Simulation summary

Within r2SCAN+rVV10, the reaction C6H13S* + H2O → HexSH + OH* at a full inhibitor layer of hexanethiol (bound by HexSH + OH* → C6H13S* + H2O; 4.2 per nm²) on amorphous HfO2 with 6.7 OH per nm² (1.19 nm² cell) (remark: one patch of a glass that a learned potential made) is found to have a Bader charge of the reacting S atom at the transition state of -0.40 e, a Bader charge of the reacting O atom at the transition state of -1.26 e and a Bader charge of the reacting H atom at the transition state of 0.26 e.